First-principles data

DD-RSH-CAM predicts that P on O's site in rutile GeO2 (P42/mnm) (remark: an unsure finite-size correction; the host's gap may be too wide; this method missed its lab check) has a trap level E$_{t}$ − E$_{v}$ (7+/5+) of 2.22 eV and a trap depth E$_{c}$ − E$_{t}$ (7+/5+) of 2.98 eV.
HSE predicts that Li on Ga's site next to Sc on Ga's site in wurtzite GaN (P63mc) (net spin 3 μB at charge +1 and 2 μB at charge 0) (remark: the same atoms are lower as another defect; the spin is unsure) has a trap level E$_{t}$ − E$_{v}$ (+/0) of 0.05 eV and a trap depth E$_{c}$ − E$_{t}$ (+/0) of 3.16 eV.
HSE gives N adatom on free-standing monolayer WSi$_{2}$N$_{4}$ (remark: an unsure charge correction; such values missed their lab check) a trap level E$_{t}$ − E$_{v}$ (−/2−) of 2.84 eV, a trap depth E$_{c}$ − E$_{t}$ (−/2−) of -0.20 eV and a charge-state transition energy E(-1/-2) on the absolute vacuum scale of -2.64 eV.
r²SCAN gives strontium substituting for lanthanum neighboring interstitial hydrogen in hexagonal lanthanum sesquioxide (P$\bar{3}$m1) (most favourable atomic arrangement for each defect charge) (remark: the pair may not be bound; not checked against measurements) a trap level E$_{t}$ − E$_{v}$ (0/2−) of 2.73 eV, a pressure coefficient of the energy separation from the VBM up to the (0/-2) level of 2 meV/GPa and a pressure derivative of the (0/-2) level depth below the conduction-band minimum of 0 meV/GPa.
HSE predicts that a single Ti adatom on a free-standing 2H WS$_{2}$ monolayer with 2% in-plane biaxial compression (remark: such values missed their lab check) has a trap level E$_{t}$ − E$_{v}$ (2+/+) of 0.17 eV, a trap depth E$_{c}$ − E$_{t}$ (2+/+) of 2.38 eV and a charge-state transition energy E(+2/+1) on the absolute vacuum scale of -5.86 eV.
DD-r2SCAN predicts that beryllium substituting for silicon neighboring scandium substituting for silicon in 4H-carborundum (most favourable atomic arrangement for each defect charge) (remark: not checked against measurements) has a trap level E$_{t}$ − E$_{v}$ (0/−) of 0.55 eV, a pressure coefficient of the energy separation from the VBM up to the (0/-1) level of -18 meV/GPa and a pressure derivative of the (0/-1) level depth below the conduction-band minimum of 21 meV/GPa.
r2SCAN with HSE06 band edges + a polaron self-interaction correction predicts that gallium substituting for titanium in rhombohedral barium metatitanate (remark: a charge may not be stable; the host's gap is unsure; the carriers probably lie mostly on the host's atoms; this method missed its lab check) has a trap level E$_{t}$ − E$_{v}$ (+/0) of 0.50 eV and a trap depth E$_{c}$ − E$_{t}$ (+/0) of 3.46 eV.
r2SCAN+rVV10 predicts that N adsorbed on free-standing monolayer 1T-ZrS$_{2}$ (remark: the same atoms are lower as another defect; such values missed their lab check) has a trap level E$_{t}$ − E$_{v}$ (+/0) of 0.45 eV, a trap depth E$_{c}$ − E$_{t}$ (+/0) of 1.09 eV, a charge-state transition energy E(+1/0) on the absolute vacuum scale of -6.35 eV, a trap level E$_{t}$ − E$_{v}$ (0/−) of 1.21 eV, a trap depth E$_{c}$ − E$_{t}$ (0/−) of 0.33 eV and a charge-state transition energy E(0/-1) on the absolute vacuum scale of -5.59 eV.